Computed values

1. ordered GaP0.5As0.5 in P4/mmm: DFT (PBEsol) density of electronic states g(E) within roughly 0.2 eV on either side of the Fermi level 0.475 states/eV per atom, mean Fermi speed 7.726 10⁵ m/s
2. Cu4Cd2HfSnS8 in Amm2: PET-MAD-S 1.6+D3(BJ) (machine-learned potential) volume per atom 21 Å³/atom